Calculated properties

| compound | symmetry | system | method | remark | result |
|---|---|---|---|---|---|
| MgO | Fm-3m | Hf on Mg's site, charge +1, 1 unpaired electron, no free-carrier scattering, 1e20 defects/cm³ | r²SCAN + T-matrix and Boltzmann transport | this method missed its lab check on dopants that give free carriers; the defect's scattering is probably a little low; leaves out scattering by the defect's spin or reorientation | lattice thermal conductivity at 200 K 43.6 W/(m K); lattice thermal conductivity at 400 K 26.5 W/(m K); lattice thermal conductivity at 600 K 18.4 W/(m K) |
| thermal ALD of Cu on Cu(111) with an [Cu(Me-amd)]2 half-cycle then a NH₃ half-cycle | - | doses: 10 Pa for 2 s then 100 Pa for 10 s, with 5 s purges, Me-amd: N,N'-dimethylacetamidinate | a mean-field microkinetic model on RPBE//rev-vdW-DF2 (worse than guessing on published processes) | this model missed its lab check; the precursor already loosens a ligand as it lands; the model has no sink for the precursor's carbon, so any that stays limits growth; no growth of Cu; that may be false, as this functional puts deposition too far uphill | net Cu growth per cycle (100 °C) 0.00 atoms/nm²; net Cu growth per cycle (200 °C) 0.00 atoms/nm²; net Cu growth per cycle (300 °C) 0.00 atoms/nm²; net Cu growth per cycle (400 °C) 0.12 atoms/nm² |
| the reaction Mo(CH2CHCH2)Cp(CO)2* → Mo(CH2CHCH2)Cp(CO)* + CO* on Mo(110) precovered with 9.1 CO per nm² | - | 1.75 nm² cell | harmonic transition-state theory on rev-vdW-DF2 | this method missed its lab check on clean surfaces' barriers; may be too fast, as any rise to the separated fragments isn't counted | log10 of the forward rate constant in s⁻¹ (200 °C) -2.7; log10 of the forward rate constant in s⁻¹ (300 °C) 0.2; log10 of the forward rate constant in s⁻¹ (400 °C) 2.2 |
| monoclinic ZrO2 | P21/c | Ge on Zr's site next to Nb on Zr's site, in its lowest form at each charge | DD-r²SCAN | not checked against measurements | lowest principal value of the elastic dipole (positive if it expands the crystal) (charge -1, Fermi level at the valence band top) 1.2 eV; middle principal value of the elastic dipole (positive if it expands the crystal) (charge -1, Fermi level at the valence band top) 6.8 eV; highest principal value of the elastic dipole (positive if it expands the crystal) (charge -1, Fermi level at the valence band top) 7.9 eV |
| amorphous oxide of In and Zn in the atomic ratio 1:2 | - | O atom (bonded to 2 In and 2 Zn; 3.64 Å from the defect) at an O vacancy (charge +2; the missing O was bonded to 2 In and 2 Zn; nearest metals In at 2.2 Å, Zn at 2.2 Å, In at 2.3 Å, Zn at 2.8 Å and Zn at 3.4 Å) | LAK on r²SCAN geometries | such values missed their lab check; a learned potential made the glass | quadrupole coupling C_Q of ¹⁷O 2.10 MHz |
| CuAu-I ordered InGaAs₂ | - | Ir_Ga defect, ordered phase of the alloy, minimum-energy defect configuration at each q | r2SCAN meta-GGA | the spin is unsure; not checked against measurements | lowest principal value of the elastic dipole (positive if it expands the crystal) (charge 0) -4.3 eV; middle principal value of the elastic dipole (positive if it expands the crystal) (charge 0) 0.3 eV; highest principal value of the elastic dipole (positive if it expands the crystal) (charge 0) 0.3 eV |
| O on N's site with added H near the interface of Al2O3 on Al0.25Ga0.75N(0001) | - | Ga-face Al₀.₂₅Ga₀.₇₅N(0001)/Al₂O₃, interface no. 1, 3.6 Å on the Al₀.₂₅Ga₀.₇₅N side | HSE06 hybrid DFT | one site in one model; this method missed its lab check | transition level above valence band of Al0.25Ga0.75N (+2/0) 2.27 eV |
| amorphous 1:4:1 indium-gallium-zinc oxide | - | O atom (bonded to 3 Ga at 1.86 to 1.96 Å), quenched structure 7, no defects | r2SCAN meta-GGA | such values missed their lab check; a learned potential made the glass | quadrupole coupling C_Q of ¹⁷O 6.58 MHz; field-gradient asymmetry η 0.24 |